Simulation summary

When the (010) surface of NiPtSi2 (space group Pmc2_1) (5.8 Å thick layer) is calculated with AM05 (remark: doubtful: it includes the strain energy of another functional's geometry), the surface energy σ is 2.41 J m-2.

We ran GGA-PBE on the (100) surface of AlNO4 (space group I-4) (4.6 Å thick layer) and found that its surface energy σ is -0.82 J m-2.

When a neutral Si-on-Ti antisite in TiSiC2 (space group R3m) (28-atom cell, from the pure elements) is calculated with MACE-MPA-0 (machine-learned potential), the formation energy is -0.08 eV.

We ran GGA-PBEsol on SnO2 (space group Pbca) and found that its calculated direct gap Eg,dir is 1.214 eV. As measured, SnO2 (P42/mnm) has a band gap of 3.6 eV (n-type).

When a sheet of ordered In0.5Ga0.5S (space group P-3m1) (number of layers: 1) is calculated with r2SCAN+D4 (remark: doubtful), the valence band maximum below the vacuum level is 6.85 eV.

We ran GGA-PBEsol on Mn2Cu2AsSb (space group P4mm) and found that its cell parameter a is 3.717 Å and its length of lattice vector c is 6.490 Å.

We ran r²SCAN on a sheet of MgGeBr6 (space group R3) (N = 2 layers) (remark: doubtful) and found that its average electron effective mass is 0.96 m_e.

When the (001) surface of InGaBi2 (space group P-4m2) (9.6 Å film) is calculated with PBE+D3(BJ) (remark: doubtful), the DOS within ~0.2 eV of EF is 0.320 states/eV per atom.

We ran r²SCAN on Ru2TaTi (space group P4/mmm) and found that its cell parameter a is 3.097 Å, its length of lattice vector c is 6.288 Å, its mass per unit volume is 11.86 g/cm^3, its average nearest-neighbor distance is 2.681 Å and its minimum nearest-neighbour distance is 2.666 Å.

When the (110) surface of PdTiSi (space group F-43m) (8.2 Å thick layer) is calculated with GGA-PBEsol, the average nearest-neighbor distance is 2.449 Å, the film thickness measured between the outermost atomic centers is 6.127 Å and the minimum nearest-neighbour distance is 2.409 Å.

When the (100) surface of Si5C (space group I-4m2) (d_slab = 7.1 Å, hydrogen termination) is calculated with PET-MAD-S 1.6 (machine-learned potential), the excess energy per unit surface area vs. the bulk and free H2 molecules is -0.238 J m-2.

We ran r²SCAN on the (110) surface of PbBi (space group P4/mmm) (5.0 Å film) and found that its surface energy σ is 0.23 J m-2.

We ran GGA-PBE on the neutral antimony vacancy (site 1 of 3) in ordered InAs0.4Sb0.6 (space group Cm) (supercell of 30 atoms) (remark: doubtful) and found that its net spin magnetic moment per cell is 0.068 μB and its largest atomic spin magnetic moment is 0.006 μB.

When a neutral In vacancy (next to 1 P and 3 Sb) in In5P2AsSb2 (space group Cm) (30-atom cell) is calculated with r²SCAN (remark: doubtful: the moment doesn't fit the electron count, so bands are partly filled on this k-mesh), the net spin magnetic moment per cell is 0.778 μB and the largest atomic spin magnetic moment is 0.259 μB.

We ran GGA-PBE on sulfur at the arsenic position in BiAgAsI (space group R3m) (25% S substitution) and found that its cell parameter a is 4.102 Å, its length of lattice vector c is 24.34 Å, its doped-site bond distance d_avg, averaged over the 6 nearest neighbours is 3.051 Å and its change in cell volume per atom is 0.728 %.

We ran r2SCAN+D3(BJ) on the neutral bismuth vacancy (next to 3 Bi and 3 S) in ordered Bi2Se0.5S0.5 (space group P-3m1) (36-atom host supercell, chemical potentials taken from the elemental phases) (remark: doubtful: it includes the strain energy of another functional's geometry) and found that its formation energy is 0.88 eV.